crystal	case	theory	¹⁴N nuclear quadrupole coupling constant [MHz]	site spin magnetisation (Voronoi-cell integration) [electrons]
AlN	aluminum-site yttrium next to aluminum-site hafnium, charge -1, spin 1, about Cs symmetry, nucleus: N with 2 Al at 1.80 Å, 1 Hf at 2.12 Å and 1 Y at 2.20 Å, 2.12 Å from the atom with the most spin	r²SCAN on HSE06 geometries	-0.98	0.119